First-principles data

Task: estimate the DFT-HSE06 result for a V_As–H complex near the Al2O3/cation-terminated In0.5Ga0.5As(001) interface (2.0 Å into the In0.5Ga0.5As from interface 1, the upper cation-terminated (001) face of In0.5Ga0.5As against Al2O3) (remark: one site in one model; includes a wider rearrangement of the stack; not checked against measurements).
Answer: E_bind(H) w.r.t. H_i 7.3 Å into In0.5Ga0.5As, positive if bound, EF = E_midgap of In0.5Ga0.5As 0.72 eV and E_bind(H) w.r.t. H_i 7.3 Å into In0.5Ga0.5As, positive if bound, EF at CBM(In0.5Ga0.5As) 1.24 eV